Computed values

TaYN2 (#166) by N12 → density of states within about 0.2 eV of the Fermi energy 0.346 states/eV per atom, average Fermi velocity 6.162 10⁵ m/s
Sc5GeS4 (110) surface (#87), 11.7 Å film by DFT-LDA → density of states within about 0.2 eV of the Fermi energy 0.520 states/eV per atom
InTa3, thin film exposing the (110) face, about 7 Å thick, with Mg for the outermost In by GGA-PBEsol → density of states within about 0.2 eV of the Fermi energy 1.060 states/eV per atom
In5Ge (Cmmm), (100) surface, 10.6 Å film by HSE03 → density of states within about 0.2 eV of the Fermi energy 0.319 states/eV per atom
NiRu5 (10-10) surface (#155), 4.0 Å film by HSE → density of states within about 0.2 eV of the Fermi energy 0.720 states/eV per atom
Ti3ZrGe2 (100) surface (#107), 3.7 Å film by r²SCAN → density of states within about 0.2 eV of the Fermi energy 1.287 states/eV per atom
CoNbP (010) surface (#62), 7.1 Å film by r²SCAN → density of states within about 0.2 eV of the Fermi energy 0.875 states/eV per atom
MgLaCuZn (F-43m) by HSE → density of states within about 0.2 eV of the Fermi energy 0.386 states/eV per atom, average Fermi velocity 5.002 10⁵ m/s
orthorhombic NiMnGe (010) surface (#62), 5.4 Å film by r²SCAN → density of states within about 0.2 eV of the Fermi energy 0.413 states/eV per atom, spin polarization around the Fermi energy 17.39 %, largest atomic spin magnetic moment 4.107 Bohr magnetons
Zn4CuAu2 (0001) surface (#166), 13.6 Å film by HSEsol → density of states within about 0.2 eV of the Fermi energy 0.218 states/eV per atom
Au3In4Sb2 (Immm), (010) surface, 4.7 Å film by mBEEF (remark: doubtful) → density of states within about 0.2 eV of the Fermi energy 0.350 states/eV per atom
HfTi4C5 (I4/m) by r²SCAN → density of states within about 0.2 eV of the Fermi energy 0.127 states/eV per atom
Ag2PdY3 (#164) by rMS-RPBEl → density of states within about 0.2 eV of the Fermi energy 0.627 states/eV per atom
Mg2Zn3Al2, (010) film, about 10 Å thick (on the ordered crystal's own axes), with Ag for the outermost Mg by BEEF-vdW (remark: doubtful) → density of states within about 0.2 eV of the Fermi energy 0.416 states/eV per atom
PdNi2Sn4 (C2/m), (001) surface, 15.2 Å film by HSE → density of states within about 0.2 eV of the Fermi energy 0.424 states/eV per atom
AlPdMg4, thin film exposing the (100) face, about 10 Å thick, with Cd for the outermost Mg by HSE → density of states within about 0.2 eV of the Fermi energy 0.350 states/eV per atom
Ta2HfC2 (010) surface (#71), 6.5 Å film by HSE → density of states within about 0.2 eV of the Fermi energy 0.289 states/eV per atom
TiRhSi (Pnma), (100) surface, 9.3 Å film by GGA-PBEsol → density of states within about 0.2 eV of the Fermi energy 0.696 states/eV per atom
Ta5VMo4 (P4/mmm), (110) surface, 4.5 Å film by HSE (remark: doubtful) → density of states within about 0.2 eV of the Fermi energy 0.845 states/eV per atom
V3Co7 (C2/m), (100) surface, 18.6 Å film by DFT-LDA (remark: doubtful: the cells may be in different spin or electronic states, so their differences needn't come from the stated change) → density of states within about 0.2 eV of the Fermi energy 1.044 states/eV per atom
NiFe2As (100) surface (#139), 5.2 Å film by GGA-PBEsol → density of states within about 0.2 eV of the Fermi energy 0.907 states/eV per atom, spin polarization around the Fermi energy -37.66 %, largest atomic spin magnetic moment 2.699 Bohr magnetons
NiCo2Ir (11-20) surface (#187), 7.8 Å film by HSE → density of states within about 0.2 eV of the Fermi energy 0.219 states/eV per atom, spin polarization around the Fermi energy 3.61 %, largest atomic spin magnetic moment 2.274 Bohr magnetons
Ta7Mo (I4/mmm), (100) surface, 9.2 Å film by r2SCAN+rVV10 (remark: doubtful) → density of states within about 0.2 eV of the Fermi energy 1.057 states/eV per atom
Ag2In, (101) film, about 8 Å thick ({610} on the underlying cubic axes) by BEEF-vdW → density of states within about 0.2 eV of the Fermi energy 0.384 states/eV per atom